Computed values

## the gas-phase dissociation IrF3(OH) → IrF2(OH) + F
ωB97M-V//ωB97X-D3(BJ) results
remark: not checked against measurements
bond dissociation energy at 0 K: 3.68 eV

## unimolecular decomposition of C2F3I(g) to CF2CI(g) and F(g), parent molecule: trifluoroiodoethylene
B2GP-PLYP-D3(BJ)//ωB97X-D3(BJ) results
remark: not checked against measurements
bond dissociation energy at 0 K: 4.83 eV

## gas-phase dissociation Al(NMe3) → Al + NMe3
r2SCAN-D4//ωB97X-D3(BJ) results
remark: not checked against measurements
bond dissociation energy at 0 K: 0.70 eV

## the gas-phase dissociation [AlMe2(OiPr)]2 → AlMe2(OiPr) + AlMe2(OiPr)
PBE0-D3(BJ)//ωB97X-D3(BJ) results
remark: not checked against measurements
bond dissociation energy at 0 K: 2.59 eV

## GeCl2(NH2)(g) dissociating to GeCl2(g) and NH2(g)
CCSD(T)//ωB97X-D3(BJ) results
remark: not checked against measurements
bond dissociation energy at 0 K: 1.62 eV

## gas-phase dissociation FeCp(NH2) → FeCp + NH2
PBE0-D3(BJ)//ωB97X-D3(BJ) results
remark: not checked against measurements; a ground state's spin is unsure
bond dissociation energy at 0 K: 3.53 eV

## the gas-phase dissociation HfEt(NMe2)3 → Hf(NMe2)3 + C2H5
B2GP-PLYP-D3(BJ)//ωB97X-D3(BJ) results
remark: not checked against measurements
bond dissociation energy at 0 K: 3.22 eV

## unimolecular decomposition of ScH3(g) to ScH2(g) and H(g)
PBE0-D3(BJ)//ωB97X-D3(BJ) results
remark: not checked against measurements
bond dissociation energy at 0 K: 2.84 eV